r2SCAN with independent particles and HSE06's gap, where absorption reaches 1 per μm gives SnF2 (stannous fluoride) (#136) (remark: by direct transitions alone, 0.24 eV above the indirect gap) an E(α = 1 μm⁻¹) of 3.75 eV.

r2SCAN+rVV10 with independent particles and HSE06's gap, where absorption reaches 1 per μm predicts that PtRb2Cl4F2 (#139) (remark: 0.81 eV above the gap) has an E(α = 1 μm⁻¹) of 4.03 eV.

r2SCAN with independent particles and HSE06's gap, where absorption reaches 1 per μm predicts that LiZnAs (lithium zinc arsenide) (#186) (gap: HSE06, wavelength: 1550, thickness: 500) has an E(α = 1 μm⁻¹) of 1.44 eV.

r2SCAN+rVV10 with independent particles and HSE06's gap, where absorption reaches 1 per μm gives GaAsO4 (P21/c) (remark: 0.71 eV above the gap) an E(α = 1 μm⁻¹) of 3.92 eV.

an independent-particle absorption spectrum (r2SCAN, shifted to HSE06's gap) predicts that KTe (dipotassium ditelluride) (#194) has an E(α = 1 μm⁻¹) of 1.50 eV, an ion-clamped dielectric constant within the independent-particle approximation (IPA) of 4.56, a spread in the absorption edge across light polarizations of 0.40 eV and a calculated blueshift of the optical absorption onset from the electronic band gap of 0.04 eV.

r2SCAN with independent particles and HSE06's gap, where absorption reaches 1 per μm gives Nb2O5 (niobium(V) oxide) (#10) (remark: by direct transitions alone, 0.98 eV above the indirect gap) an E(α = 1 μm⁻¹) of 4.17 eV.

an independent-particle absorption spectrum (r2SCAN+rVV10, shifted to HSE06's gap) gives NbCsS3 (#186) an E(α = 1 μm⁻¹) of 1.68 eV, an ion-clamped dielectric constant within the independent-particle approximation (IPA) of 6.80, a spread in the absorption edge across light polarizations of 0.22 eV and a calculated blueshift of the optical absorption onset from the electronic band gap of 0.57 eV.

r2SCAN+rVV10 with independent particles and HSE06's gap, where absorption reaches 1 per μm predicts that Mg3W4Se8Br6 (P312) has an E(α = 1 μm⁻¹) of 2.03 eV.